Relaxed structures from a DFT study of interstitial Ga near the interface of amorphous HfO2 on amorphous InGaZn4O7

They can include metastable forms and reference structures, such as a clean host or a free molecule. Learned potentials proposed many of the starting structures, and made any amorphous part.

A periodic cell (Ga12Hf40In11O157Zn44, charge +1), relaxed in r2SCAN:
264
Lattice="11 0 0 0 11 0 0 0 26.5684" pbc="T T T"
O 4.427 8.646 0.112
Ga 10.115 0.936 0.336
O 0.05 6.816 0.448
O 3.072 6.457 0.59
In 1.701 2.48 0.904
O 9.66 8.897 0.917
O 6.822 9.041 0.874
Zn 7.285 7.161 1.06
O 6.186 5.566 1.272
Zn 2.949 8.308 1.414
O 5.113 0.006 1.513
Zn 5.857 1.833 1.46
O 1.568 4.449 1.516
O 1.877 9.875 1.463
In 8.145 10.539 1.55
O 10.763 2.062 1.856
Zn 0.046 9.861 1.897
Zn 4.418 5.904 1.961
Zn 10.028 7.241 2.02
Zn 3.311 10.989 2.235
O 7.667 1.543 2.368
Zn 5.593 9.197 2.448
O 5.209 3.365 2.494
O 2.564 1.758 2.625
O 8.785 4.247 2.717
Zn 6.805 4.408 2.729
Ga 9.17 2.486 2.796
O 4.34 7.801 2.806
O 8.297 7.192 2.855
Zn 1.466 5.205 3.259
O 7.1 9.998 3.525
O 0.054 6.501 3.627
Zn 0.869 1.942 3.713
O 3.43 5.487 3.66
In 3.681 3.237 3.813
O 10.43 9.331 3.767
O 4.024 10.52 4.041
Zn 5.818 0.253 4.349
In 8.905 5.694 4.256
Zn 8.108 8.644 4.399
O 9.947 1.92 4.462
O 1.677 3.577 4.472
Ga 3.718 7.158 4.494
O 2.211 8.355 4.542
O 6.949 4.899 4.666
Ga 0.402 7.996 4.685
Zn 10.117 10.983 4.745
O 5.014 2.06 5.014
O 1.268 0.33 5.09
Ga 2.724 10.048 5.189
Zn 6.33 3.355 5.54
O 8.218 7.236 5.698
O 5.04 7.423 5.72
O 9.982 4.961 5.913
Zn 0.98 4.705 5.98
O 8.889 10.403 6.09
Zn 9.542 3.053 6.152
Zn 6.452 6.147 6.185
O 2.25 6.069 6.414
O 6.013 10.856 6.354
O 0.023 7.977 6.477
Ga 1.182 1.361 6.649
O 7.755 2.419 6.73
Zn 4.666 1.286 6.76
Zn 5.35 9.017 6.769
Ga 7.681 0.502 6.938
O 0.421 2.99 6.939
O 5.291 4.494 6.922
O 3.297 9.523 6.89
O 2.848 1.152 7.409
In 9.437 6.617 7.35
Zn 10.202 9.581 7.358
Zn 3.646 5.287 7.506
Zn 1.927 7.627 7.582
O 0.085 0.316 7.703
O 7.58 5.55 7.969
O 6.337 8.355 8.359
O 5.23 2.004 8.496
In 6.544 3.665 8.455
Ga 2.652 10.456 8.468
O 7.701 0.269 8.746
Zn 0.624 3.896 8.741
O 10.659 5.58 8.734
O 9.404 8.4 8.741
O 1.424 9.085 8.799
O 2.58 4.13 8.923
O 3.492 6.901 8.886
Zn 3.311 2.348 9.209
Ga 0.223 0.932 9.443
Zn 4.625 8.361 9.47
Zn 5.74 0.544 9.635
In 6.715 6.464 9.635
O 4.185 10.252 9.595
O 2.025 0.763 9.83
O 10.654 2.6 9.822
In 7.707 9.347 9.799
O 5.342 4.883 10.051
In 10.949 8.944 10.32
Zn 8.276 1.356 10.421
O 7.367 3.117 10.413
O 10.093 10.876 10.382
In 3.283 5.503 10.464
Ga 10.275 5.92 10.476
O 8.422 6.119 10.885
O 6.045 8.004 10.877
O 4.074 2.083 11.036
O 0.548 7.107 11.066
O 6.907 10.985 11.095
Zn 5.576 3.335 11.376
O 8.938 8.858 11.496
In 3.319 10.981 11.528
Zn 8.412 4.267 11.644
O 10.414 4.554 11.729
Zn 10.77 2.629 11.782
O 1.577 9.784 11.912
O 2.28 4.58 12.087
O 3.711 6.873 12.123
Zn 2.067 7.948 12.173
Zn 9.402 10.624 12.243
O 9.084 1.598 12.292
Zn 2.749 2.661 12.407
Zn 8.289 7.387 12.554
Ga 5.159 7.947 12.597
O 4.701 9.739 12.589
Zn 6.376 10.769 12.94
O 1.018 1.823 12.982
Zn 0.572 5.439 13.071
O 5.143 3.998 13.165
O 6.54 7.012 13.429
O 3.704 0.946 13.455
O 8.18 4.1 13.57
Zn 3.499 5.133 13.59
Zn 1.038 10.868 13.689
O 6.543 1.603 13.777
O 1.381 7.117 13.775
Ga 8.272 2.267 13.861
O 9.542 6.666 13.881
O 10.206 9.973 13.871
Zn 6.477 5.072 13.988
Zn 10.742 8.124 14.317
O 7.161 9.574 14.278
O 2.959 3.211 14.417
O 10.94 4.271 14.64
Zn 4.072 10.264 14.599
Hf 4.811 2.227 14.671
O 4.516 8.211 14.722
O 2.176 9.726 14.875
Hf 1.143 2.695 14.994
O 9.316 1.519 15.18
Hf 9.285 5.257 15.338
O 3.124 5.761 15.408
Hf 2.572 7.714 15.412
Hf 8.737 10.319 15.364
Hf 6.501 7.831 15.532
O 0.984 0.862 15.617
O 7.267 5.886 15.618
O 4.761 0.681 16.018
O 5.135 3.766 16.017
O 8.461 8.341 16.117
O 8.214 3.756 16.239
O 0.641 7.938 16.153
O 7.531 0.455 16.539
O 10.248 9.997 16.613
O 1.842 3.308 16.83
Hf 1.307 10.274 16.863
O 5.372 6.554 17.014
O 5.863 9.089 17.016
Hf 3.409 4.619 17.066
O 9.817 6.017 17.128
Hf 8.743 2.051 17.211
O 2.889 8.767 17.185
Hf 6.609 4.706 17.37
Hf 10.088 8.028 17.447
Hf 5.841 0.048 17.659
O 1.944 0.674 18.11
O 10.259 3.497 18.079
Hf 4.447 7.912 18.19
O 10.155 1.017 18.305
O 7.249 2.839 18.321
O 2.966 6.189 18.271
Hf 0.915 2.288 18.533
O 4.885 4.238 18.479
O 0.316 9.388 18.649
O 7.69 5.804 18.75
O 8.758 8.658 18.916
O 7.492 0.25 19.004
O 4.702 9.873 18.969
O 5.097 1.475 19.218
Hf 9.571 5.089 19.183
O 2.31 3.757 19.268
O 0.302 6.82 19.324
Hf 9.369 10.588 19.575
O 5.66 7.41 19.796
Hf 1.871 5.66 20.046
Hf 4.195 3.206 20.07
Hf 7.201 1.957 20.278
Hf 7.678 7.651 20.264
O 8.624 3.628 20.393
Hf 1.068 8.745 20.353
O 0.616 1.972 20.548
O 2.8 7.583 20.514
O 2.399 10.271 20.639
Hf 4.358 10.953 20.571
O 8.97 1.106 20.844
O 10.941 4.636 20.754
O 9.017 6.394 20.914
O 5.91 3.381 21.109
O 3.647 5.046 21.12
O 10.879 10.332 21.076
O 3.327 1.646 21.205
O 8.362 9.496 21.307
O 6.177 0.496 21.434
Hf 9.98 2.715 21.578
Hf 4.707 7.359 21.612
Hf 1.565 0.695 21.855
O 4.749 9.416 21.878
O 10.978 7.971 22.046
O 6.731 7.923 22.134
O 1.47 5.953 22.238
Hf 10.275 5.868 22.42
O 5.7 5.846 22.64
O 7.91 2.515 22.711
Hf 6.654 9.981 22.664
Hf 6.595 4.066 22.933
Hf 9.923 9.841 22.903
O 10.831 1.195 22.998
O 1.847 3.344 22.996
Hf 3.112 4.759 23.085
O 1.504 9.756 23.096
O 10.316 3.891 23.25
O 3.587 7.317 23.309
O 8.287 5.477 23.372
Hf 1.558 7.686 23.449
O 4.692 3.474 23.625
O 8.297 10.881 23.568
O 2.304 1.027 23.837
O 8.846 8.258 23.801
Hf 7.125 7.058 24.084
O 5.732 0.636 24.242
Hf 0.634 2.558 24.428
O 10.995 6.666 24.365
O 6.069 8.888 24.487
Hf 7.689 1.494 24.628
Hf 4.065 1.897 24.827
O 2.532 5.718 24.784
Zn 9.145 4.244 24.929
O 10.711 9.703 24.884
O 7.261 3.587 24.976
Hf 1.786 10.423 25.075
O 5.62 6.111 25.226
O 2.158 8.42 25.272
O 9.51 1.908 25.411
Hf 3.971 7.211 25.425
O 2.431 3.026 25.608
Hf 9.894 7.957 25.635
O 10.959 4.061 25.738
O 3.641 0.05 25.758
O 8.214 6.86 25.886
O 0.839 0.997 26.096
Hf 5.568 10.22 26.059
O 7.247 0.437 26.33
Zn 5.945 4.4 26.253
O 5.117 2.607 26.351
Hf 1.277 5.444 26.378

A periodic cell (Ga12Hf40In11O157Zn44, charge +1), relaxed in r2SCAN:
264
Lattice="11 0 0 0 11 0 0 0 26.5684" pbc="T T T"
O 4.385 8.646 0.066
O 0.064 6.68 0.39
O 3.06 6.395 0.621
O 6.847 9.038 0.835
In 1.517 2.31 0.99
O 9.8 8.83 0.981
Zn 7.342 7.164 1.081
O 6.252 5.558 1.284
Zn 5.887 1.814 1.429
Zn 2.948 8.298 1.428
O 1.89 9.891 1.443
In 8.143 10.571 1.534
O 5.148 10.979 1.51
O 1.47 4.31 1.575
Zn 4.485 5.899 1.968
Zn 10.142 7.184 2.017
Zn 0.066 9.969 1.981
O 10.87 1.623 2.18
Zn 3.352 10.973 2.244
O 7.692 1.495 2.433
Zn 5.623 9.175 2.444
O 5.307 3.347 2.482
O 2.667 1.75 2.616
O 8.908 4.127 2.729
Zn 6.931 4.343 2.692
O 8.381 7.124 2.832
O 4.353 7.786 2.789
Ga 9.262 2.344 2.863
Zn 1.506 5.142 3.291
O 7.138 9.945 3.509
O 3.469 5.458 3.637
O 0.122 6.486 3.637
Zn 0.966 1.884 3.824
In 3.754 3.211 3.775
O 10.448 9.348 3.812
O 4.082 10.492 4.047
In 8.985 5.63 4.241
Zn 5.883 0.235 4.343
Zn 8.182 8.592 4.344
O 1.765 3.536 4.525
Ga 3.731 7.126 4.499
O 2.245 8.354 4.53
O 9.924 1.903 4.623
O 7.023 4.863 4.639
Ga 0.436 7.996 4.693
Zn 10.127 10.984 4.816
O 5.069 2.041 5.005
O 1.324 0.305 5.134
Ga 2.78 10.032 5.2
Zn 6.38 3.338 5.525
O 8.277 7.201 5.666
O 5.085 7.408 5.691
O 10.047 4.955 5.93
Zn 1.047 4.687 6.007
Zn 6.507 6.129 6.141
O 8.898 10.372 6.143
Zn 9.571 3.06 6.217
O 2.319 6.082 6.375
O 6.042 10.85 6.356
O 0.072 7.972 6.488
Ga 1.216 1.361 6.678
Zn 5.396 9.001 6.743
Zn 4.702 1.288 6.755
O 7.766 2.426 6.791
O 5.334 4.493 6.901
O 3.326 9.487 6.904
Ga 7.704 0.499 6.959
O 0.476 2.995 6.982
In 9.476 6.612 7.341
O 2.888 1.132 7.42
Zn 10.24 9.57 7.379
Zn 3.695 5.291 7.493
Zn 1.98 7.645 7.562
O 0.102 0.321 7.718
O 7.618 5.545 7.957
O 6.363 8.351 8.349
In 6.58 3.656 8.439
O 5.246 2.006 8.501
Ga 2.675 10.453 8.475
O 10.686 5.583 8.743
O 7.707 0.268 8.768
Zn 0.656 3.904 8.769
O 9.428 8.389 8.752
O 1.443 9.088 8.806
O 2.615 4.139 8.916
O 3.516 6.904 8.872
Zn 3.336 2.351 9.205
Zn 4.646 8.368 9.449
Ga 0.238 0.939 9.456
Zn 5.752 0.545 9.641
In 6.732 6.465 9.606
O 4.201 10.254 9.605
O 2.041 0.769 9.836
O 10.671 2.607 9.835
In 7.725 9.346 9.799
O 5.358 4.892 10.04
In 10.965 8.952 10.325
Zn 8.276 1.361 10.43
O 7.376 3.123 10.415
O 10.106 10.881 10.392
In 3.302 5.511 10.455
Ga 10.279 5.933 10.476
O 8.425 6.13 10.88
O 6.06 8.004 10.861
O 4.08 2.094 11.043
O 0.55 7.114 11.079
O 6.915 10.986 11.109
Zn 5.582 3.348 11.367
O 8.943 8.865 11.501
In 3.321 10.991 11.529
Zn 8.414 4.279 11.64
O 10.412 4.566 11.733
Zn 10.764 2.641 11.79
O 1.58 9.792 11.918
O 2.28 4.595 12.076
O 3.714 6.881 12.12
Zn 2.073 7.956 12.174
Zn 9.394 10.633 12.243
O 9.082 1.61 12.298
Zn 2.747 2.676 12.397
Zn 8.281 7.393 12.545
Ga 5.167 7.957 12.563
O 4.696 9.741 12.587
Zn 6.365 10.782 12.945
O 1.018 1.827 12.982
Zn 0.575 5.457 13.063
O 5.138 4.011 13.159
O 6.529 7.034 13.428
O 3.702 0.947 13.461
O 8.171 4.116 13.566
Zn 3.494 5.145 13.585
Zn 1.029 10.877 13.684
O 6.532 1.617 13.78
O 1.373 7.135 13.776
Ga 8.259 2.281 13.858
O 9.528 6.682 13.881
O 10.194 9.991 13.876
Zn 6.465 5.09 13.98
Zn 10.73 8.14 14.312
O 7.14 9.592 14.289
O 2.951 3.223 14.405
O 10.931 4.285 14.634
Zn 4.063 10.273 14.604
Hf 4.8 2.239 14.671
O 4.498 8.236 14.747
O 2.159 9.747 14.882
Hf 1.133 2.708 14.982
O 9.295 1.534 15.183
Hf 9.268 5.266 15.322
O 3.107 5.777 15.402
Hf 2.558 7.731 15.413
Hf 8.719 10.339 15.367
Hf 6.484 7.851 15.531
O 0.964 0.886 15.634
O 7.249 5.904 15.61
O 4.749 0.701 16.026
O 5.116 3.786 16.014
O 8.44 8.36 16.121
O 8.188 3.772 16.233
O 0.622 7.956 16.151
O 7.514 0.469 16.551
O 10.228 10.012 16.613
O 1.834 3.318 16.818
Hf 1.286 10.286 16.861
O 5.356 6.57 17.012
O 5.851 9.103 17.034
Hf 3.39 4.64 17.062
O 9.79 6.03 17.113
Hf 8.72 2.072 17.21
O 2.867 8.781 17.193
Hf 6.588 4.726 17.359
Hf 10.069 8.041 17.443
Hf 5.82 0.066 17.669
O 1.928 0.672 18.131
O 10.241 3.512 18.062
Hf 4.435 7.933 18.183
O 10.134 1.034 18.303
O 7.227 2.861 18.323
O 2.949 6.213 18.275
Hf 0.899 2.298 18.511
O 4.865 4.26 18.47
O 0.296 9.4 18.638
O 7.665 5.839 18.741
O 8.736 8.677 18.919
O 7.463 0.269 19.019
O 4.664 9.893 18.98
O 5.071 1.49 19.217
O 2.286 3.776 19.241
Hf 9.555 5.112 19.156
O 0.268 6.822 19.283
Hf 9.344 10.61 19.569
O 5.617 7.422 19.81
Hf 4.165 3.221 20.048
Hf 1.84 5.67 20.03
Hf 7.646 7.653 20.244
Hf 7.175 1.987 20.291
Hf 1.036 8.758 20.34
O 8.607 3.652 20.379
O 0.601 2 20.533
O 2.752 7.58 20.557
Hf 4.328 10.976 20.582
O 10.924 4.654 20.725
O 2.379 10.256 20.748
O 8.948 1.13 20.843
O 8.985 6.402 20.892
O 5.872 3.425 21.093
O 3.597 5.026 21.122
O 10.855 10.354 21.057
O 3.29 1.671 21.187
O 8.361 9.519 21.323
O 6.142 0.518 21.431
Hf 9.967 2.742 21.551
Hf 4.673 7.387 21.632
Hf 1.528 0.736 21.864
O 4.731 9.431 21.888
O 10.967 7.952 21.972
O 6.727 7.935 22.13
O 1.439 5.92 22.244
Hf 10.237 5.883 22.395
Hf 6.639 9.995 22.648
O 7.814 2.539 22.669
O 5.647 5.885 22.655
Hf 6.529 4.11 22.92
Hf 9.89 9.884 22.889
O 10.79 1.199 22.967
O 1.787 3.266 23.01
Hf 3.023 4.706 23.063
O 10.267 3.908 23.225
O 1.247 9.743 23.205
O 3.557 7.367 23.346
O 8.249 5.519 23.352
Hf 1.525 7.675 23.419
O 4.641 3.482 23.633
O 8.252 10.913 23.561
O 2.301 0.958 23.837
O 8.884 8.293 23.822
Hf 7.126 7.11 24.099
O 5.652 0.653 24.237
O 10.954 6.702 24.3
Hf 0.528 2.535 24.461
O 6.117 8.939 24.476
Hf 7.588 1.552 24.579
O 2.511 5.658 24.786
Hf 3.997 1.923 24.864
Zn 9.092 4.341 24.902
O 7.238 3.632 24.958
O 10.529 9.907 25.086
Hf 1.784 10.413 25.132
O 9.479 1.829 25.232
O 5.622 6.165 25.249
O 2.047 8.388 25.286
Hf 3.912 7.164 25.442
O 2.309 3.004 25.687
O 10.853 4.05 25.725
Hf 9.931 7.93 25.672
O 3.61 0.075 25.809
O 8.254 6.861 25.886
O 0.772 0.966 26.069
Hf 5.55 10.232 26.05
Ga 9.959 0.386 26.344
O 7.178 0.52 26.32
O 5.097 2.642 26.339
Zn 5.94 4.424 26.265
Hf 1.309 5.281 26.419

A periodic cell (Ga12Hf40In11O157Zn44, charge +3), relaxed in r2SCAN:
264
Lattice="11 0 0 0 11 0 0 0 26.5684" pbc="T T T"
O 4.437 8.602 0.12
O 0.034 7.202 0.506
O 2.984 6.438 0.646
O 9.743 10.009 0.811
In 1.389 2.558 0.865
O 6.782 8.959 0.972
Zn 7.264 7.088 1.065
O 6.157 5.516 1.284
O 1.95 9.886 1.392
Zn 5.833 1.824 1.462
O 1.206 4.538 1.475
Zn 2.979 8.296 1.473
O 5.176 10.972 1.536
O 10.514 1.676 1.63
In 7.868 10.52 1.755
Zn 4.412 5.904 1.997
Zn 3.323 0.084 2.145
Zn 10.06 7.019 2.051
Zn 0.24 9.767 2.064
O 7.643 1.473 2.444
O 2.444 1.816 2.522
O 5.218 3.31 2.513
Zn 5.511 9.104 2.558
Ga 9.186 2.412 2.744
O 8.796 4.174 2.733
Zn 6.809 4.367 2.734
O 8.369 7.131 2.747
O 4.268 7.728 2.893
Zn 1.472 5.157 3.244
O 3.416 5.409 3.642
O 0.067 6.454 3.674
O 6.98 9.931 3.67
Zn 0.937 1.886 3.794
In 3.672 3.205 3.805
O 10.453 9.333 3.76
O 3.949 10.574 3.985
In 8.86 5.705 4.266
Zn 5.726 0.276 4.391
O 10.027 1.889 4.392
O 1.684 3.557 4.485
O 2.173 8.357 4.52
Ga 3.593 7.03 4.635
O 6.926 4.901 4.653
Ga 0.378 7.971 4.7
Zn 10.171 10.97 4.811
Zn 8.002 8.869 4.86
O 4.993 2.065 5.036
O 1.26 0.313 5.124
Ga 2.716 10.027 5.172
Zn 6.346 3.343 5.55
O 8.19 7.219 5.722
O 5.013 7.404 5.736
O 9.978 4.976 5.902
Zn 0.99 4.75 5.953
Zn 9.566 3.061 6.131
O 8.864 10.327 6.072
Zn 6.416 6.129 6.205
O 2.349 6.131 6.262
O 5.996 10.838 6.372
O 0.019 7.953 6.486
O 7.791 2.379 6.642
Ga 1.179 1.389 6.673
Zn 4.67 1.3 6.789
Zn 5.302 8.994 6.8
Ga 7.677 0.493 6.936
O 0.444 3.037 6.917
O 5.276 4.483 6.911
O 3.265 9.496 6.881
O 2.842 1.139 7.402
In 9.419 6.613 7.378
Zn 10.313 9.571 7.441
Zn 3.643 5.309 7.513
Zn 1.964 7.688 7.543
O 10.964 0.415 7.661
O 7.559 5.549 7.974
O 6.329 8.358 8.36
O 5.22 2.017 8.507
In 6.496 3.701 8.489
Ga 2.641 10.476 8.472
O 7.696 0.285 8.737
Zn 0.612 3.905 8.742
O 10.671 5.595 8.727
O 9.392 8.399 8.744
O 1.313 9.175 8.711
O 2.575 4.165 8.889
O 3.437 6.943 8.855
Zn 3.289 2.377 9.217
Ga 0.187 0.957 9.431
Zn 4.624 8.367 9.488
Zn 5.722 0.556 9.648
O 4.158 10.258 9.59
In 6.724 6.487 9.652
O 1.994 0.793 9.807
O 10.638 2.627 9.823
In 7.712 9.369 9.8
O 5.314 4.92 10.036
Zn 8.258 1.387 10.417
O 7.345 3.148 10.42
In 10.946 8.968 10.357
O 10.069 10.89 10.364
In 3.25 5.542 10.458
Ga 10.29 5.94 10.474
O 8.435 6.141 10.877
O 6.046 8.033 10.877
O 4.06 2.104 11.026
O 0.586 7.12 11.028
O 6.903 0.003 11.086
Zn 5.557 3.366 11.386
In 3.302 0.012 11.532
O 8.946 8.877 11.499
Zn 8.42 4.29 11.643
O 10.421 4.577 11.727
Zn 10.771 2.652 11.786
O 1.564 9.803 11.887
O 2.282 4.605 12.084
O 3.713 6.907 12.096
Zn 2.076 7.976 12.169
Zn 9.391 10.656 12.238
O 9.078 1.626 12.277
Zn 2.747 2.687 12.413
Zn 8.293 7.405 12.553
Ga 5.154 7.977 12.601
O 4.691 9.771 12.576
Zn 6.365 10.799 12.934
O 1.017 1.847 12.99
Zn 0.573 5.46 13.073
O 5.14 4.029 13.167
O 6.542 7.031 13.415
O 3.701 0.98 13.45
O 8.187 4.125 13.568
Zn 3.494 5.156 13.601
Zn 1.027 10.911 13.699
O 6.538 1.632 13.764
Ga 8.268 2.292 13.849
O 1.382 7.142 13.762
O 9.553 6.684 13.871
O 10.21 10.004 13.86
Zn 6.484 5.093 13.984
Zn 10.742 8.153 14.297
O 7.16 9.596 14.259
O 2.966 3.245 14.414
O 10.95 4.297 14.643
Zn 4.072 10.296 14.592
Hf 4.812 2.256 14.672
O 4.516 8.231 14.696
O 2.175 9.767 14.868
Hf 1.156 2.731 15.004
O 9.312 1.54 15.163
Hf 9.294 5.282 15.333
Hf 8.734 10.353 15.343
O 3.119 5.796 15.423
Hf 2.57 7.748 15.392
Hf 6.51 7.85 15.503
O 0.973 0.903 15.637
O 7.279 5.908 15.612
O 4.762 0.702 16.009
O 5.145 3.794 16.023
O 0.636 7.982 16.134
O 8.465 8.363 16.09
O 8.228 3.781 16.24
O 7.531 0.486 16.525
O 10.227 10.037 16.612
O 1.871 3.344 16.839
Hf 1.3 10.295 16.856
O 5.378 6.558 17.001
O 5.871 9.106 16.984
Hf 3.429 4.667 17.085
O 9.826 6.04 17.134
Hf 8.759 2.07 17.195
O 2.894 8.772 17.178
Hf 6.621 4.719 17.36
Hf 10.071 8.058 17.411
Hf 5.849 0.066 17.637
O 1.96 0.682 18.107
O 10.278 3.517 18.077
Hf 4.473 7.931 18.157
O 10.172 1.044 18.301
O 7.271 2.856 18.319
O 2.998 6.219 18.334
Hf 0.943 2.304 18.516
O 4.909 4.252 18.489
O 0.307 9.391 18.626
O 7.7 5.831 18.764
O 8.756 8.656 18.908
O 7.513 0.258 18.986
O 4.742 9.871 18.959
O 5.122 1.48 19.212
Hf 9.586 5.096 19.175
O 2.333 3.765 19.288
O 0.339 6.829 19.368
Hf 9.384 10.595 19.53
O 5.645 7.406 19.8
Hf 4.218 3.208 20.066
Hf 1.89 5.655 20.082
Hf 7.678 7.627 20.235
Hf 7.22 1.954 20.26
Hf 1.065 8.729 20.33
O 8.636 3.626 20.401
O 0.643 1.979 20.536
O 2.419 10.26 20.586
Hf 4.378 10.944 20.555
O 2.763 7.57 20.657
O 8.989 1.091 20.844
O 10.948 4.641 20.757
O 9.027 6.391 20.921
O 10.905 10.329 21.041
O 5.931 3.37 21.121
O 3.68 5.059 21.147
O 3.35 1.635 21.183
O 8.381 9.5 21.302
O 6.191 0.488 21.427
Hf 10.006 2.703 21.558
Hf 4.721 7.351 21.616
Hf 1.605 0.678 21.807
O 4.744 9.404 21.893
O 6.75 7.922 22.131
O 10.992 7.965 22.06
O 1.462 5.907 22.306
Hf 10.288 5.867 22.404
O 7.933 2.5 22.732
O 5.75 5.845 22.661
Hf 6.654 9.979 22.654
Hf 9.9 9.891 22.81
Hf 6.628 4.059 22.925
O 10.882 1.178 22.967
O 1.938 3.335 23.006
Hf 3.179 4.777 23.114
O 1.608 9.726 23.061
O 10.371 3.873 23.236
O 8.345 5.483 23.411
O 3.621 7.204 23.352
Hf 1.612 7.694 23.396
O 8.293 10.88 23.56
O 4.743 3.47 23.663
O 8.893 8.252 23.747
O 2.366 1.002 23.798
Hf 7.136 7.056 24.07
O 5.76 0.579 24.26
Hf 0.714 2.543 24.373
O 0.03 6.722 24.477
O 6.125 8.879 24.5
Hf 7.634 1.484 24.614
O 10.719 9.805 24.82
Hf 4.066 1.892 24.853
Zn 9.195 4.158 24.88
O 2.538 5.625 24.869
O 7.307 3.587 24.979
Hf 1.869 10.403 25.031
O 5.651 6.112 25.25
O 9.513 1.856 25.32
O 2.168 8.376 25.251
Hf 3.954 7.14 25.474
Hf 9.89 8.089 25.528
O 2.458 2.905 25.667
O 0.017 4.064 25.725
O 3.695 0.015 25.76
O 8.236 7.033 25.916
O 0.856 0.93 26.012
Hf 5.606 10.168 26.065
Zn 5.973 4.378 26.236
O 5.231 2.554 26.325
Hf 1.15 5.641 26.341
O 7.363 0.345 26.352
Ga 10.099 0.665 26.565
